Computed values

a-InGaZnO<sub>4</sub> with OH coverage of 6.9 nm⁻², N atom (bonded to 2 C and Ga; accepting an H bond from O) of intact adsorbed Ga(NMe2)3, coverage 0.86 per nm² | r²SCAN+rVV10 (remark: one small patch, and a learned potential made the glass; the surface is metastable, as it has a lower form; a bond of the surface opens) | shortest bond length N-C 1.46 Å | longest bond length N-C 1.47 Å | bond length N-Ga 1.94 Å | hydrogen-bond length from H to its acceptor (accepted from O) 1.45 Å | height above the adsorbate-free surface's top heavy atom 1.9 Å
a-SiO<sub>2</sub> (4.1 F/nm²), N atom (bonded to 2 C, and to Si of the surface) of intact adsorbed 1,2,4-triazole, coverage 0.69 per nm² | r²SCAN+rVV10 (remark: one small patch, and a learned potential made the glass; the surface is metastable, as it has a lower form) | shortest bond length N-C 1.32 Å | longest bond length N-C 1.36 Å | bond length N-Si (to the surface) 2.03 Å | height above the adsorbate-free surface's top heavy atom 0.2 Å
bare AlN(10-10), N atom (in C2H6N; bonded to 2 C, and to Al of the surface) of reacted Sn(NMe2)4 (split into C4H12N2Sn (on Al and N), C2H6N (on Al and N) and C2H6N (on Al)), coverage 0.59 per nm² | r²SCAN+rVV10 (remark: other products may be lower) | shortest bond length N-C 1.45 Å | longest bond length N-C 1.46 Å | bond length N-Al (to the surface) 1.87 Å | height above the adsorbate-free surface's top heavy atom 1.9 Å
(0001) face of hexagonal-phase La<sub>2</sub>O<sub>3</sub> after hydroxylation, with OH at an areal density of 10.0 nm⁻², N atom (in C6H19N3OTa; bonded to 2 C and Ta) of the adsorbed product of the step O-Ta(NMe2)4* + H2O → O-Ta(NMe2)3(OH)* + HNMe2 (earlier: Ta(NMe2)5 binds at O-H and loses NMe2 as HNMe2), coverage 0.83 per nm² | r²SCAN+rVV10 (remark: one of several forms of this termination; the surface is metastable, as it has a lower form; the product may have lower forms) | shortest bond length N-C 1.44 Å | longest bond length N-C 1.45 Å | bond length N-Ta 2.09 Å | height above the adsorbate-free surface's top heavy atom 2.9 Å
hydroxylated wurtzite ZnO(0001), with 5.6 bridging OH per nm², N atom (in C5H15N2Sn; bonded to 2 C and Sn, and to Zn of the surface) of the adsorbed product of the step O-H* + SnMe(NMe2)3 → O-SnMe(NMe2)2* + HNMe2, coverage 0.92 per nm² | r²SCAN+rVV10 (remark: the slab has an unscreened polarization field; the product may have lower forms) | shortest bond length N-C 1.46 Å | longest bond length N-C 1.47 Å | bond length N-Sn 2.22 Å | bond length N-Zn (to the surface) 2.04 Å | height above the adsorbate-free surface's top heavy atom 0.9 Å
hydroxylated monoclinic ZrO<sub>2</sub>(001) surface (7.5 bridging OH/nm²), N atom (in C12H29N3Ta; bonded to 2 C and Ta) of the adsorbed product of the step O-H* + Ta(NtBu)(NEt2)3 → O-Ta(NtBu)(NEt2)2* + HNEt2, coverage 0.93 per nm² | r²SCAN+rVV10 (remark: the product may have lower forms) | shortest bond length N-C 1.46 Å | longest bond length N-C 1.47 Å | bond length N-Ta 2.02 Å | height above the adsorbate-free surface's top heavy atom 2.6 Å
a-HfO<sub>2</sub> with OH coverage of 6.7 nm⁻², N atom (in C12H33HfN4; bonded to 2 C and Hf; one of 3 alike) of reacted Hf(NEtMe)4 (turned into C12H33HfN4 (with H from the slab, on O)), coverage 0.42 per nm² | r²SCAN+rVV10 (remark: one small patch, and a learned potential made the glass; other products may be lower) | shortest bond length N-C 1.44 Å | longest bond length N-C 1.46 Å | bond length N-Hf 2.08 Å | height above the adsorbate-free surface's top heavy atom 2.0 Å